Computed values

tetragonal BaMgAg2Al [No. 119] by PBEsol (remark: without LO-TO splitting) -> maximum zone-center phonon frequency (no LO-TO splitting) 230 1/cm
Sr4BiBr5 [C2/m] by PBEsol -> enthalpy of formation -1.9 eV per atom
tetragonal Sr2OPo [No. 129] by PET-MAD-S 1.6 (machine-learned potential) -> compression modulus 47 GPa
HfSe2 [Pnma] by r2SCAN+D3(BJ) -> volume per atom 20 Å³ per atom
monoclinic TiSn2S4Se2 [No. 12] by HSE06 -> calculated lowest direct bandgap 1.308 eV
monoclinic Y2Ag2Al3 [No. 12] by r2SCAN -> average DOS within approximately ±0.2 eV of the Fermi level 0.428 states/eV per atom
triclinic N [No. 2], +0.75% uniaxial strain along [010] by MACE-MPA-0+D3(BJ) (machine-learned potential) -> strain energy per atom 0.016 meV per atom, uniaxial stress (tension positive) 0.030 GPa
tetragonal MgIn2Se4 [No. 111] by rev-vdW-DF2 -> enthalpy of formation -0.7 eV per atom
monoclinic Ta2MoAl7Co [No. 8] by r2SCAN -> volume per atom 15 Å³ per atom
Mo4AlSn [I422] by r2SCAN+SOC -> average DOS within approximately ±0.2 eV of the Fermi level 0.840 states/eV per atom
rhombohedral Sn [No. 166] by HSE06 -> average DOS within approximately ±0.2 eV of the Fermi level 0.507 states/eV per atom, Fermi velocity averaged over the Fermi surface 13.49 10⁵ m/s
cubic CoAl2 [No. 225] by HSE06 -> wavenumber of the lowest-lying optical phonon at the Brillouin zone centre (negative if imaginary) 272.2 1/cm
monoclinic Hf2Zr2S5Se3 [No. 6], +4.5% shear strain between [100] and [010] by GLLB-SC -> hole effective mass (harmonic mean over directions) 0.340 m_0
tetragonal VW7 [No. 123] by PET-OMat-S (machine-learned potential) -> elastic constant C44 116.7 GPa, Hill-averaged Poisson ratio 0.305, polycrystalline P-wave velocity 5.062 km s⁻¹, transverse sound velocity vt of the polycrystalline aggregate 2.681 km s⁻¹, θD^el 355.3 K
trigonal Pb2CdBr6 [No. 162], -0.5% uniaxial strain along [11-20] by rev-vdW-DF2 -> volume per atom 34 Å³ per atom
rhombohedral KGaC2O6 [No. 148] by r2SCAN -> volume per atom 12 Å³ per atom
monoclinic S [No. 15], at 3 GPa by HSE06+D3 -> calculated electronic band gap 2.3 eV [measured: S (Fddd) at ambient pressure: band gap 2.6 eV (300 K)]
tetragonal Pd2AuTl [No. 131] by r2SCAN -> volume per atom 17 Å³ per atom
orthorhombic SnGe3Si6 [No. 44], +1.5% shear strain between [001] and [010] by HSE06 -> mean nearest-neighbour distance 2.402 Å, distance from germanium to the closest atom in its first coordination shell 2.395 Å, distance from Ge to its farthest first-shell neighbor 2.584 Å
MnNi3Pt [I4mm] by PBEsol (remark: not the ground state) -> volume per atom 12 Å³ per atom
cubic K2NaUBr6 [No. 225] by PBEsol -> magnetization M 0.3 μB per atom
Pb2ZnS3 [I4/mmm] by r2SCAN -> enthalpy of formation -0.6 eV per atom
cubic CaIn [No. 221], on the lattice of CaLi by HSE06 -> elastic constant C44 24.24 GPa, polycrystalline P-wave velocity 3.282 km s⁻¹, transverse sound velocity vt of the polycrystalline aggregate 2.078 km s⁻¹, θD^el 213.4 K
orthorhombic AuCu5 [No. 59], +1.5% uniaxial strain along [001], other dimensions held by r2SCAN -> calculated electronic band gap 0.0 eV
orthorhombic Ta4Ga3Al [No. 25] by r2SCAN -> volume per atom 16 Å³ per atom
rhombohedral K2MgC2O6 [No. 166] by r2SCAN -> enthalpy of formation -2.1 eV per atom
Mg5Zn [Pmma] by HSE12s -> volume per atom 22 Å³ per atom
cubic perovskite AgTaO3 by r2SCAN -> compression modulus 228 GPa
ScBiSe3 [P21/m] by r2SCAN -> static relative permittivity 33
monoclinic ScInN2 [No. 8] by B3LYP -> calculated electronic band gap 2.5 eV
orthorhombic PbHgSe2 [No. 26] by LDA (remark: doubtful: it includes the strain energy of another functional's geometry) -> enthalpy of formation -0.2 eV per atom
orthorhombic Pd3Co5 [No. 25] by MACE-MPA-0 (machine-learned potential) -> wavenumber of the lowest-lying optical phonon at the Brillouin zone centre (negative if imaginary) 74.38 1/cm